First-principles data

HSE06 run on MgZnSi2N4 [Pc], -1.2% uniaxial strain along [010] finished: calculated energy gap = 5.0 eV
PBE run on scandium arsenide (ScAs) [P6_3/mmc], started as NiAs type (remark: doubtful: it includes the strain energy of another functional's geometry) finished: heat of formation = -1.3 eV atom⁻¹ [expt.: ScAs (NaCl type, Fm-3m): formation enthalpy -272.7 kJ/mol, or -1.413 eV/atom (298 K)]
rev-vdW-DF2 run on mercury bromide (HgBr) [I4/mmm] finished: wavenumber of the lowest-lying optical phonon at the Brillouin zone centre (negative if imaginary) = 33.77 cm^-1
r2SCAN run on copper indium aluminum oxide (Cu4In3AlO8) [P2/m], -1% uniaxial strain along [001] finished: maximum distance from Cu to its first-shell neighbors = 1.841 Å, strain averaged over the two transverse directions = 0.400 %
PBEsol run on hafnium molybdenum nitride (HfMo2N3) [P-3m1], on the lattice of HfRu2N3 finished: density of states N(E) averaged over approximately EF ± 0.2 eV = 0.343 states/eV per atom
PBEsol run on Cs4 S3 Sn1 Te1 [Cc] finished: mean atomic volume = 40 A^3/atom
PBE run on L12 PtAu3 finished: mean magnitude of the group velocity on the Fermi surface = 6.371 10⁵ m/s
PBE run on Pt [Fm-3m] finished: density of states N(E) averaged over approximately EF ± 0.2 eV = 1.902 states/eV per atom, mean magnitude of the group velocity on the Fermi surface = 4.073 10⁵ m/s, Voigt–Reuss–Hill shear modulus = 54.63 GPa, Young's modulus E in the Hill approximation = 152.8 GPa, C11 = 307.9 GPa, C12 = 221.0 GPa [expt.: shear modulus 63.12 GPa (298 K), Young's modulus 172 GPa (fcc), C11 346.7 GPa (cubic, single crystal), C12 250 GPa (single crystal)]
PBE run on D022 NbAl3, at 6 GPa finished: volume change = -4.230 %
LDA run on MnPtNi2 [R-3m] (remark: not the ground state) finished: magnetic moment = 0.6 μB per atom
PBEsol run on CdSnO3 [R32] (remark: doubtful: it includes the strain energy of another functional's geometry) finished: heat of formation = -1.5 eV atom⁻¹
MACE-MPA-0 (machine-learned potential) run on Li4Fe4As3Bi [P4mm], -1.6% uniaxial strain along [001] finished: mean atomic volume = 15 A^3/atom